crystal & case & method & remark & substrate work function before coating [eV] \\
\hline
clean aluminum (111) surface & ordered monolayer of the phosphonic acid C11H26NO3P (R-PO(OH)2 → RPO3H* + ½ H2, R = 11-aminoundecyl), 1-molecule cell, 4.84 molecules/nm² & rev-vdW-DF2 & not checked against measurements & 4.32 \\